According to DD-PBE0, a single N-for-O substitution in amorphous-phase InGaZnO4 (at an O site originally bonded to Ga at 1.88 Å, Ga at 1.96 Å, Zn at 2.08 Å, In at 2.28 Å) (remark: a learned potential made the glass; not checked against measurements, and a related check on crystals missed; a single hole may be bound too weakly; one site in one model) has an E_CBM - E(+/0) of 0.76 eV, an E_CBM - E(0/−) of 1.54 eV, an E(+/0) - E_VBM of 2.84 eV and an E(0/−) - E_VBM of 2.06 eV.

At the transition-state theory with Eckart tunneling on r2SCAN-D4//ωB97X-D3(BJ) level, the homogeneous gas-phase protolytic reaction between Rh(CH2CHCH2)(CO)2 and HCOOH producing Rh(HCOO)(CO)2 and CH3CHCH2 (remark: the same calculation in ωB97M-V missed its lab check on rates; part of the path wasn't followed, so the barrier may be higher) shows a log₁₀ of the second-order rate constant (cm³ molecule⁻¹ s⁻¹) in the infinite-pressure limit at 100 °C of -20.1, a log₁₀ of the second-order rate constant (cm³ molecule⁻¹ s⁻¹) in the infinite-pressure limit at 200 °C of -19.1, a log₁₀ of the second-order rate constant (cm³ molecule⁻¹ s⁻¹) in the infinite-pressure limit at 300 °C of -18.4 and a log₁₀ of the second-order rate constant (cm³ molecule⁻¹ s⁻¹) in the infinite-pressure limit at 400 °C of -17.8.

At the RPBE ΔSCF on r2SCAN+rVV10 geometries level, a C atom (in C2H5; bonded to 3 H and C; one of 2 alike) of the adsorbed product of the step ZnEt* → Zn* + Et* (earlier: ZnEt2 dissociates at its bond to Et) on bare Ru(0001) (coverage 0.99 per nm²) (remark: its lab check passed, but had no case like this; the product may have lower forms) shows a C 1s BE (vs. EF, one-point calibration to experiment) of 284.67 eV.

According to ωB97M-V//ωB97X-D3(BJ), gaseous StBu (name: tert-butanethiyl radical) (remark: not checked against measurements) has an IE_v of 8.82 eV, an adiabatic ionisation potential (AIP) for forming the rearranged cation of 6.30 eV, a vertical electron affinity EA_v of 1.96 eV and an anion vertical electron detachment energy (VEDE) of 2.08 eV.

According to DFT-PBEsol, (0001) cleavage through a layer of substitutional Cd on Co sites in cobalt (space group P6_3/mmc, no. 194) (4.78 Cd per nm² or 1 per 4 primitive cells of the plane, neutral cell, cut between atomic planes 1.98 Å apart) (remark: this method missed its lab check) has a change in relaxed work of separation per Cd atom (bulk-to-surface segregation energy, negative if embrittling) of -2.10 eV and a relaxed (W_sep − W_sep,pure)/W_sep,pure of -31.8 %.

At the r2SCAN-D4//ωB97X-D3(BJ) level, gaseous TaCl(NMe2)⁺ (triplet, cation of: chloro(dimethylamido)tantalum) (remark: the singlet is spin-contaminated, so the true gap may differ much; a ground state's spin is unsure) shows an electronic energy difference (singlet minus triplet) of 0.09 eV.

At the r2SCAN on r2SCAN+rVV10 geometries level, 2H-WSe2 (space group P63/mmc) with Ta replacing 2% of the W atoms (3.2×10²⁰ cm⁻³) (bulk layered crystal, periodic array of neutral dopants, at the undoped r2SCAN+rVV10 lattice, no spin-orbit coupling) (remark: the same calculation in HSE06 missed its lab check) shows a c-axis optical effective mass of the pure host with the Fermi level rigidly shifted to give the same hole density of 0.962 m_0 and an optical mass for E ⊥ c in the rigid-band model of the undoped crystal at matched hole density of 0.810 m_0.

At the RPBE//r2SCAN+rVV10 level, the reaction Ga(CH3)2* + H* → GaCH3* + CH4(g) (elimination from an adsorbed fragment; the group's CH3 leaves with the other site's H) at neighbouring atoms of two dimers in one row (Ge-Ga(CH3)2 and Ge-H) on 2×1-reconstructed Ge(001), otherwise H-terminated (2.56 nm² cell) (remark: not checked against measurements) shows an activation energy Ea of 1.64 eV and an activation energy of the reverse reaction starting from the adsorbed products of 1.62 eV.

At the B2GP-PLYP-D3(BJ)//ωB97X-D3(BJ) level, gaseous Mg(OH) (name: hydroxomagnesium) (remark: not checked against measurements) shows an IE_v of 7.53 eV, an AIE of 7.46 eV, a vertical electron affinity EA_v of 0.97 eV, an adiabatic electron affinity (EA_a) of 1.05 eV and an anion vertical electron detachment energy (VEDE) of 1.10 eV.

At the PBE0-D3(BJ)//ωB97X-D3(BJ) level, gaseous InH2(SiMe3) (name: dihydrido(trimethylsilyl)indium) (remark: not checked against measurements) shows an IE_v of 8.42 eV, a first adiabatic ionization energy (cation fragmented but still loosely held together) of 6.48 eV, a vertical electron affinity EA_v of 0.50 eV, an adiabatic electron affinity (EA_a) of 0.71 eV and an anion vertical electron detachment energy (VEDE) of 1.24 eV.

At the optB88-vdW//r2SCAN+rVV10 level, bis(cyclopentadienyl)dihydridomolybdenum adsorbed on a full inhibitor layer of bis(dimethylamino)dimethylsilane (bound by SiMe2(NMe2)2 → SiC4H12N* + C2H6N*; 1.1 per nm²), less one molecule per cell, on clean TiN(100) (1.78 nm² cell) (remark: not checked against measurements) shows a molecular adsorption energy, E(surface + molecule) − E(surface) − E(molecule) of -1.97 eV.

At the HISS level, a Si vacancy with added 2 H near the interface of Si3N4 on Si(001) (3.8 Å into the Si from interface 1) (remark: one site in one model; the defect moves or rebonds away from this site; includes a wider rearrangement of the stack; not checked against measurements) shows a passivation energy relative to H2 molecules (negative if exothermic) with the Fermi level at Si midgap of -1.26 eV.

At the transition-state theory on HSE06-D3(BJ)//r2SCAN+rVV10 level, the reaction O-H* + Hf(MeCp)2Me2 → O-Hf(MeCp)2Me* + CH4 (Hf(MeCp)2Me2 = dimethylbis(methylcyclopentadienyl)hafnium) on a-Al2O3 (7.2 OH/nm²) (2.22 nm² cell, gas at 10 Pa) (remark: r2SCAN+rVV10 missed its lab check on sticking probabilities; includes a surface proton's move; one patch of a glass that a learned potential made; the slab has a lower form) shows a common logarithm of the net per-site reaction rate in s⁻¹ at 150 °C, competition from other reactions ignored of 4.1, a common logarithm of the net per-site reaction rate in s⁻¹ at 250 °C, competition from other reactions ignored of 4.0, a common logarithm of the net per-site reaction rate in s⁻¹ at 350 °C, competition from other reactions ignored of 3.4 and a common logarithm of the net per-site reaction rate in s⁻¹ at 450 °C, competition from other reactions ignored of 2.6.

At the DFT-r2SCAN level, an O atom (bonded to 2 In, 1 Ga and 1 Zn; 2.71 Å from the defect) at an O vacancy holding two H (charge 0; as two H on metals; the missing O was bonded to 2 In and 1 Zn; nearest metals In at 2.1 Å, In at 2.1 Å, Zn at 2.2 Å, In at 3.2 Å and Zn at 3.2 Å) in amorphous InGaZnO_x (In/Ga/Zn molar ratio 5/1/3) (remark: such values missed their lab check; a learned potential made the glass; the sign means little, as η is near 1) shows an electric quadrupole coupling constant C_Q of the O-17 nucleus of -1.86 MHz and an EFG tensor asymmetry of 0.92.

At the TASK level, an O vacancy with added 2 H near the interface of amorphous SiO2 on amorphous InGaZnO4 (2.2 Å into the amorphous InGaZnO4 from interface 1) (remark: one site in one model; one charge is only metastable; the glass itself may hold the carrier; the passivant doesn't stay bonded at the defect; includes a wider rearrangement of the stack; an unsure charge correction; the same calculation in HSE06 missed its lab check) shows a +4/+3 trap level above the valence band edge of amorphous InGaZnO4 of 3.28 eV.

At the harmonic transition-state theory on RPBE//rev-vdW-DF2 level, the reaction Ni(PF3)4* → Ni(PF3)3* + PF3* on Al/Ni-terminated NiAl(110) precovered with 4.9 Al(CH3) per nm² (1.64 nm² cell) (remark: only an estimate, as no saddle converged) shows a log10 kb (s⁻¹ per site, unit coverages) at 300 °C of 5.9.

According to ωB97M-V//ωB97X-D3(BJ), the gas-phase ion-pair formation e⁻ + Hf(EtCp) → Hf⁺ + EtCp⁻ + e⁻ (remark: not checked against measurements; spin-contaminated; an atom's spin-orbit lowering may be too small) has a thermochemical onset at 0 K of 8.95 eV.

According to r2SCAN+rVV10, TiCl4 adsorbate on a hydroxylated Y2O3(111) surface (bixbyite structure) with a bridging OH coverage of 3.1 per nm² (coverage 0.52 per nm², intact) (remark: at best metastable, as a reacted form is lower in r2SCAN+rVV10) has a surface distortion energy of 1.77 eV, a molecular deformation energy on adsorption of 2.85 eV, an adsorbate-surface interaction energy relative to the deformed fragments of -7.95 eV, a nonlocal dispersion component of E_ads of -0.49 eV, a change in zero-point energy upon adsorption of 0.03 eV and a highest normal-mode wavenumber of the adsorbate in the harmonic approximation of 799 1/cm.

At the r2SCAN ΔSCF on r2SCAN+rVV10 geometries level, a surface Cu atom (bonded to 12 Cu; 1.7 Å below the surface's top heavy atom; one of 16 alike) of bare Cu(100) shows a Cu 2p3/2 BE (vs. EF, one-point calibration to experiment) of 932.76 eV, a ΔBE(Cu 2p3/2) vs. the substrate peak of -0.04 eV, a ΔBE_initial(Cu 2p3/2) vs. substrate peak of -0.04 eV and a Cu 2p3/2 final-state shift vs. the substrate line of 0.00 eV.

According to transition-state theory on optB88-vdW//r2SCAN+rVV10, MoO2Br2 adsorbed on a full inhibitor layer of acetylacetone (enol) (bound by Hacac → C5H7O2* + ½ H2; 3.3 per nm²), less one molecule per cell, on clean (110) surface of molybdenum (1.54 nm² cell) (remark: not checked against measurements; with estimated vibrations) has a kB T² d ln k_des/dT for molecular desorption at 400 °C of 3.83 eV, a log10[k_des,mol (s⁻¹)] at 250 °C of -18.7, a log10[k_des,mol (s⁻¹)] at 400 °C of -10.5 and a log10[k_des,mol (s⁻¹)] at 550 °C of -5.3.

At the r2SCAN-D4//ωB97X-D3(BJ) level, the gas-phase ion-pair formation e⁻ + HfF2(NMe2)2 → HfF2(NMe2)⁺ + NMe2⁻ + e⁻ (remark: not checked against measurements) shows a thermochemical onset at 0 K of 10.24 eV.

At the HSE06 + Boltzmann transport with a constant mean free path level, Pd2LuSi2 (space group I4/mmm, no. 139) (r2SCAN structure) (remark: the same calculation in r2SCAN missed its lab check) shows a normal Hall coefficient at 295 K (low field along a, negative for n-type conduction) of 1.38 ×10⁻¹⁰ m³/C, an initial slope dρ_H/dB of the ordinary Hall resistivity at 295 K for B ∥ c (negative if electron-like) of -0.987 ×10⁻¹⁰ m³/C and an ordinary Hall coefficient R0 in the weak-field limit at 295 K, averaged over directions (negative for electron-like carriers) of 0.588 ×10⁻¹⁰ m³/C.

According to r2SCAN ΔSCF on HSE06 geometries, an O atom (bonded to 3 Al at 1.84 to 1.92 Å and 1 Hf at 2.53 Å; 1.3 Å into the amorphous Al2O3 from the interface) in a stack of bilayer of a-HfO2 on top of a-Al2O3 (remark: atoms' shifts narrowly missed their lab check; one small model of the interface; the band offset between the layers probably has the wrong sign) has an O 1s chemical shift from the average binding energy in the bulk-like region of the amorphous HfO2 of 0.86 eV.

According to RPBE//rev-vdW-DF2, the reaction CH3CH* → CH2CH* + H* on Si-terminated CoSi2(111) has a forward barrier Ea,fwd, referenced to the adsorbed reactant of 1.18 eV.